1. Co₃TiB₂ (space group P6/mmm): HSE12s (remark: doubtful: the cell isn't fully relaxed) theoretical bandgap 0.00 eV
2. simple hexagonal Si, started as Cmcm: HSE12 theoretical bandgap 0.00 eV; vs measured: Si (phase not stated): band gap 1.1 eV (indirect, bulk)
3. ZrW2MoSi4 (space group C2/m): DFT-HSE06 theoretical bandgap 0.00 eV
4. LaKBr₄ (space group P4/mmm): BEEF-vdW theoretical bandgap 2.07 eV